First-principles data

Q: What does MACE-MPA-0 (machine-learned potential) give for Mg2PdAl in P4/mmm (-2.4% uniaxial strain along [100])?
A: The V/N is 17.2 Å³/atom.

Q: What does DFT-PBEsol give for hexagonal MgNi$_2$Te$_3$ in P6$_3$22, #182 (biaxial ε$_∥$ = -1.6%, (0001) plane)?
A: The V/N is 19.9 Å³/atom.

Task: estimate the DFT-PBEsol result for orthorhombic LiHfNO in Pmmn, #59.
Answer: V/N 10.5 Å³/atom

Q: What does DFT-PBEsol give for monoclinic Bi$_3$SbV$_4$O$_{16}$ in P2, #3?
A: The V/N is 13.0 Å³/atom.